tetragonal SnAlLiSe4 (space group I-4)
functional: r2SCAN+rVV10
density: 4.26 g/cm³
energy above competing phases: 29 meV/atom
cohesive energy: 3.68 eV/atom